Computed values

formula  symmetry  system  experiment  theory  remark  result
GeSe  -  2D slab  -  PBEsol  -  lowest zone-center optical phonon frequency (negative if imaginary) 73.33 1/cm
Zn2MgSe3  P3m1  -  -  MACE-MPA-0 (machine-learned potential)  -  lowest zone-center optical phonon frequency (negative if imaginary) 29.70 1/cm
4H-Ge  P63/mmc  -  -  PBEsol  -  lowest zone-center optical phonon frequency (negative if imaginary) 46.28 1/cm
NaCl-type YbSe  -  +3% equibiaxial strain in (001), other strain components zero  -  PBEsol  -  lowest zone-center optical phonon frequency (negative if imaginary) 109.5 1/cm; mean high-frequency relative permittivity 5.947; isotropically averaged refractive index n(λ → ∞) 2.439; extraordinary minus ordinary refractive index 0.016
Mn3Co2Ni  P4/mmm  -  -  PBE  -  lowest zone-center optical phonon frequency (negative if imaginary) 137.1 1/cm
ScBN2  P3m1  -  -  PBEsol  -  lowest zone-center optical phonon frequency (negative if imaginary) 162.6 1/cm; mean high-frequency relative permittivity 7.801; isotropically averaged refractive index n(λ → ∞) 2.793
BaTiO3  Amm2  -  refractive index 2.395 (orthorhombic, at 589 nm, least principal value); BaTiO3 (P4mm): electronic permittivity 5.8 (square of refractive index)  PBE  -  lowest zone-center optical phonon frequency (negative if imaginary) -50.22 1/cm; mean high-frequency relative permittivity 5.559; isotropically averaged refractive index n(λ → ∞) 2.358
D019 Al3Y  -  -2.4% (0001) biaxial strain  -  r2SCAN  -  lowest zone-center optical phonon frequency (negative if imaginary) 141.3 1/cm
epsilon-CoSi  -  +2.4% equibiaxial strain in (111), other strain components zero  -  GFN1-xTB (tight binding)  -  lowest zone-center optical phonon frequency (negative if imaginary) 145.4 1/cm
InBP2  P-4m2  -  -  PET-OMat-S (machine-learned potential)  -  lowest zone-center optical phonon frequency (negative if imaginary) 107.7 1/cm
In4Cu3Au  P2/m  -  -  PET-OMAD-S (machine-learned potential)  -  lowest zone-center optical phonon frequency (negative if imaginary) 34.47 1/cm
BiLi  P4/mmm  under 1 GPa pressure  -  r2SCAN  doubtful  lowest zone-center optical phonon frequency (negative if imaginary) 175.0 1/cm
CdY2S4 thiospinel  -  under 1 GPa pressure  -  r2SCAN  -  lowest zone-center optical phonon frequency (negative if imaginary) 58.68 1/cm; mean high-frequency relative permittivity 5.552; isotropically averaged refractive index n(λ → ∞) 2.356; extraordinary minus ordinary refractive index 0.000
WMoSe4  Pmma  +0.5% biaxial strain in the (001) plane  -  PBE+D3(BJ)  -  lowest zone-center optical phonon frequency (negative if imaginary) 26.54 1/cm
Ta2HfSi6  C222  -  -  PET-OMAD-S (machine-learned potential)  -  lowest zone-center optical phonon frequency (negative if imaginary) 102.5 1/cm
AgLaO2  R-3m  -  -  PET-OMAD-S (machine-learned potential)  -  lowest zone-center optical phonon frequency (negative if imaginary) 84.28 1/cm
Ti2AlLiO6  P4/mmm  -  -  SevenNet-0 (machine-learned potential)  -  lowest zone-center optical phonon frequency (negative if imaginary) -316.6 1/cm
AlGaAs2  Pmc21  -  -  LDA  -  lowest zone-center optical phonon frequency (negative if imaginary) 55.40 1/cm
Ga2AlPAs2  Imm2  -  -  PBEsol  -  lowest zone-center optical phonon frequency (negative if imaginary) 76.50 1/cm
In2PAs  P-4m2  under 2 GPa pressure  -  SevenNet-l3i5 (machine-learned potential)  -  lowest zone-center optical phonon frequency (negative if imaginary) 60.03 1/cm
TiZrBa2O6  Amm2  +1% (100) biaxial strain  -  rigid-ion Morse (force field)  doubtful  lowest zone-center optical phonon frequency (negative if imaginary) 102.1 1/cm
WHfK2F12  Cmmm  -  -  PET-MAD-S 1.6 (machine-learned potential)  -  lowest zone-center optical phonon frequency (negative if imaginary) -39.02 1/cm
BaGa2ZrO6  P4/mmm  -  -  PBEsol  -  lowest zone-center optical phonon frequency (negative if imaginary) -279.2 1/cm
1T-HfSe2  -  -3% (0001) biaxial strain  -  LDA  -  lowest zone-center optical phonon frequency (negative if imaginary) 113.7 1/cm